First-principles data

gaseous RhOCl, name: chlorooxorhodium | ωB97M-V//ωB97X-D3(BJ) (remark: not checked against measurements; spin-contaminated) | IP_vert: 10.13 eV
gaseous SnFCl3, name: trichlorofluorotin | CCSD(T)//ωB97X-D3(BJ) (remark: not checked against measurements) | IP_vert: 12.48 eV | adiabatic ionization energy (AIE): 11.67 eV | EA_vert: 1.22 eV | EA (adiabatic): 2.40 eV | anion VDE: 3.55 eV
gaseous SbH2(OEt), name: ethoxodihydridoantimony | r²SCAN-D4//ωB97X-D3(BJ) (remark: not checked against measurements) | IP_vert: 9.45 eV | adiabatic ionization energy (AIE): 8.69 eV | EA (adiabatic): 0.22 eV | anion VDE: 1.56 eV
gaseous MoF5(SMe), name: pentafluoro(methanethiolato)molybdenum | ωB97M-V//ωB97X-D3(BJ) (remark: not checked against measurements) | IP_vert: 10.48 eV | adiabatic ionization energy (AIE): 9.51 eV | EA_vert: 3.30 eV | EA (adiabatic): 4.09 eV